At the r2SCAN level, MoTiN2 in P63/mmc shows a ρ_calc of 7.27 g/cm³, a cohesive energy of the solid of 6.09 eV atom⁻¹ and a total DOS at the Fermi energy of 0.434 per eV per atom.
According to r2SCAN, K3Rb3P2 in P3m1 has a ρ_calc of 2.41 g/cm³, an E_hull (compound itself excluded from the hull) of 2 meV atom⁻¹ and a cohesive energy of the solid of 1.77 eV atom⁻¹.
According to r2SCAN, Sn4Pa2O9 in C2/m has a ρ_calc of 7.31 g/cm³, an E_hull (compound itself excluded from the hull) of 109 meV atom⁻¹ and a cohesive energy of the solid of 5.86 eV atom⁻¹.
According to r2SCAN+rVV10, BiGeRuO7 in P1 has a ρ_calc of 6.57 g/cm³, an E_hull (compound itself excluded from the hull) of 25 meV atom⁻¹, a cohesive energy of the solid of 4.63 eV atom⁻¹ and a total DOS at the Fermi energy of 0.14 per eV per atom.
At the r2SCAN level, Dy2Mn3Co7 in P-3m1 shows a ρ_calc of 8.81 g/cm³, an E_hull (compound itself excluded from the hull) of 70 meV atom⁻¹ and a total DOS at the Fermi energy of 0.52 per eV per atom.
At the r2SCAN level, Sr5P2O2 in Cmcm shows a ρ_calc of 3.94 g/cm³, an E_hull (compound itself excluded from the hull) of 39 meV atom⁻¹ and a cohesive energy of the solid of 4.39 eV atom⁻¹.
According to r2SCAN+rVV10, TiMnAuP in P4/nmm has a ρ_calc of 9.17 g/cm³, an E_hull (compound itself excluded from the hull) of 74 meV atom⁻¹, a cohesive energy of the solid of 4.71 eV atom⁻¹ and a total DOS at the Fermi energy of 0.38 per eV per atom.
According to r2SCAN, Nb2TiSrN5 in P21/m has a ρ_calc of 5.46 g/cm³, an E_hull (compound itself excluded from the hull) of -25 meV atom⁻¹ and a total DOS at the Fermi energy of 0.11 per eV per atom.
At the r2SCAN level, In3AgCu2 in Pmma shows a ρ_calc of 8.09 g/cm³, an E_hull (compound itself excluded from the hull) of 39 meV atom⁻¹, a cohesive energy of the solid of 3.00 eV atom⁻¹ and a total DOS at the Fermi energy of 0.31 per eV per atom.
At the r2SCAN level, Mn5Nb2Ti3 in R-3m (no spin) shows a ρ_calc of 7.33 g/cm³, a cohesive energy of the solid of 4.28 eV atom⁻¹ and a total DOS at the Fermi energy of 0.934 per eV per atom.
According to r2SCAN+rVV10, Zn3Mn2Sb4 in Cm has a ρ_calc of 6.40 g/cm³, an E_hull (compound itself excluded from the hull) of 57 meV atom⁻¹, a cohesive energy of the solid of 2.65 eV atom⁻¹ and a total DOS at the Fermi energy of 0.28 per eV per atom.
At the r2SCAN+U level, Li2VF6 in P42/mnm shows a ρ_calc of 3.19 g/cm³ and an E_hull (compound itself excluded from the hull) of -37 meV atom⁻¹.